Formula & Symmetry & Case & Functional & Surface formation energy [J m-2] \\
\hline
K2BiTaO6 & Fm-3m & (210) surface & r2SCAN+rVV10 & 1.03 \\